TaSiC2 (P3m1) by PET-OMAD-S (machine-learned potential) (remark: without LO-TO splitting) => highest phonon wavenumber at q = 0 (without LO–TO splitting) 823 cm⁻¹